Simulation summary

Calculations on adsorbed NH on bare W(110) (molecular adsorption, coverage 0.88 nm⁻²) with r²SCAN+rVV10 yield a closest bonding distance of adsorbate N to surface W of 2.09 Å and a largest change in N–H bond distance upon adsorption of -0.023 Å.